{"formula": "SrRh2Zn", "case": "(11-20) film, about 11 Å thick (on the ordered crystal's own axes), with Co for the outermost Rh", "xc": "DFT-HSE06", "mean density of states in a window of roughly ±0.2 eV centred on E_F [states/eV per atom]": 0.290, "spin polarization ratio near the Fermi energy [%]": -5.55, "largest on-site spin moment [μB]": 1.970}
{"formula": "Ti3ZnAl", "sg": "Cmcm", "case": "(010) surface, 10.3 Å film", "xc": "MS-PBEl", "mean density of states in a window of roughly ±0.2 eV centred on E_F [states/eV per atom]": 1.540}
{"formula": "Sc2RuBi", "sg": "P4/mmm, tetragonal", "xc": "DFT-PBEsol", "remark": "doubtful", "mean density of states in a window of roughly ±0.2 eV centred on E_F [states/eV per atom]": 0.291, "mean Fermi speed [10⁵ m/s]": 6.439}
{"formula": "Pd4Au3Al", "sg": "I4/mmm, tetragonal", "xc": "BEEF-vdW", "mean density of states in a window of roughly ±0.2 eV centred on E_F [states/eV per atom]": 0.203}